Simulation summary

crystal & system & method & remark & proportion of the band due to the named motion [%] \\
\hline
amorphous SiO2 with 4.1 OH per nm² & band of the bend of OH bonded to Hf and Si (mixed with the torsion of OH bonded to Si; the lower in wavenumber of 2 such; one mode per cell) at the reacting site before the step O-H* + (O)2HfCl2* → (O)3HfCl* + HCl (earlier: HfCl4 binds at O-H and loses Cl as HCl, then the grafted group loses Cl as HCl to another O-H), 1.5 nm² cell & r²SCAN+rVV10 & one small patch, and a learned potential made the glass; less sure, as it couples to atoms that were held & 57 \\
(2×1)-reconstructed Si(100) surface with each dimer atom capped by a single H & band of the scissor of CH2 bonded to two C (mixed with the antisymmetric deformation of CH3 bonded to C; one mode per cell) at the reacting site after the step Si-H* + Si(nPr)Cl3 → Si-Si(nPr)Cl2* + HCl, 1.2 nm² supercell & r²SCAN+rVV10 & the product may have lower forms & 71 \\
β-Si$_3$N$_4$(0001) surface terminated with 6.0 NH$_2$ and 6.0 NH per nm² & band of the symmetric Si-N stretch of NH bonded to two Si (mixed with the rock of CH3 bonded to Si; symmetric Si-C stretch of CH3 bonded to Si; one mode per cell) at the reacting site after the step N-H* + SiMe2(NMe2)2 → N-SiMe2(NMe2)* + HNMe2, 1.5 nm² supercell & r²SCAN+rVV10 & the product may have lower forms; less sure, as it couples to atoms that were held & 23 \\
hydroxylated α-Al$_2$O$_3$(0001) slab bearing 15.3 bridging OH per square nanometer of surface & band of the Hf-O stretch of O bonded to C and Hf (one mode per cell) at the reacting site after the step O-H* + Hf(MeCp)2Me(OMe) → O-Hf(MeCp)2(OMe)* + CH4, 1.4 nm² supercell & r²SCAN+rVV10 & the product may have lower forms; less sure, as it couples to atoms that were held & 48 \\